{"compound": "LiCd", "space_group": "P4/mmm", "method": "MACE-MPA-0 (machine-learned potential)", "remark": "doubtful: the cell and its end members may not have kept one structure", "ΔE_mix vs. Fm3̄m Li and Fm3̄m Cd [meV atom⁻¹]": -266.2}
{"compound": "Li3Cd", "space_group": "Pm-3m", "method": "MACE-MPA-0 (machine-learned potential)", "remark": "doubtful: the cell and its end members may not have kept one structure", "ΔE_mix vs. Fm3̄m Li and Fm3̄m Cd [meV atom⁻¹]": -174.9}